HSE06 on r2SCAN geometries gives an In atom (bonded to 4 O; to 5 O without the defect; 2.22 Å from the defect) at an O vacancy holding one H (charge +1; as H on metal; the missing O was bonded to 1 In, 1 Ga and 2 Zn; nearest metals Ga at 1.9 Å, In at 2.2 Å, Zn at 2.3 Å, Zn at 2.5 Å and Zn at 3.6 Å) in amorphous InGaZnO4 (cooled at 270 K/ps) (remark: such values missed their lab check, which had only other elements; a learned potential made the glass; includes a lasting rearrangement of the glass) a ¹¹⁵In NQCC (C_Q) of -332 MHz.